DFT results

crystal, symmetry, system, theory, remark, result
Ag1 Ti1 Zr1, #8, -, DFT (r2SCAN), -, unit-cell edge length a 4.421 angstrom; unit-cell parameter b 4.421 angstrom; c 6.285 angstrom; density 7.131 g/cm³; mean NN distance 2.870 angstrom; mean interatomic distance between silver and its 12 nearest neighbouring atoms 3.013 angstrom
Al2 Ir1 V1, #225, -, MACE-MPA-0 (machine-learned potential), -, polycrystalline P-wave velocity 5.461 km s⁻¹; vt (polycrystal) 2.929 km s⁻¹; ΘD (elastic) 406.6 K
ordered PbS₀.₅Se₀.₅, #69, "(100) surface, 10.6 Å thick film", DFT (r2SCAN), -, ionisation energy 4.5 eV
Tl5Cl3Br2, C2/m, "(010) surface, 4.4 Å film", vdW-DF2, -, ionisation energy 5.9 eV
6R-TaSe₂, -, "strontium at the tantalum position (SrTa) (site 1 of 2), 1 of 8 replaced", DFT (r2SCAN), doubtful: it includes the strain energy of another functional's geometry, substitution energy 0.6 eV
WSiC2, R3m, "(11-20) surface, 9.3 Å film", PET-OMat-S (machine-learned potential), -, surface energy 1.9 J/m^2
Ga1 O2 Pd1, #194, "neutral palladium vacancy (VPd), periodic cell with 32 atoms", PBEsol+DMFT, -, largest long-lived d-shell local moment in the paramagnetic state 0.129 μB; maximum equal-time d-shell moment 0.935 μB
Mg2 O4 Si1, #164, "arsenic at the silicon position (AsSi), 1 of 6 replaced", mBEEF, -, total spin moment ms of the cell 1 μB; largest local spin magnetic moment μ_spin 0.278 μB